We ran PBEsol+D3(BJ) on the orthorhombic MgZnS₂(001) surface (space group Pnma, No. 62) (13.7 Å film) and found that its ionization potential (IP) is 5.74 eV.
We ran hybrid DFT (HSE06) on the orthorhombic CaPtAs(110) surface (space group Pmc2₁, No. 26) (7.8 Å film) and found that its ionization potential (IP) is 3.67 eV.
When the trigonal Rb₂AgRhCl₆(112̄0) surface (space group P3̄m1, No. 164) (10.4 Å film) is calculated with r2SCAN+D3(BJ)-ATM, the ionization potential (IP) is 5.69 eV.
We ran vdW-DF-cx on the monoclinic BaWN₃(010) surface (space group C2/m, No. 12) (3.9 Å film) and found that its ionization potential (IP) is 2.50 eV.